Simulation summary

* Cs2AlVTe4 (space group C2): PBEsol+SOC (remark: doubtful: it includes the strain energy of another functional's geometry) ΔE_mix vs. C2/c CsVTe2 and C2/c CsAlTe2 36.17 meV atom⁻¹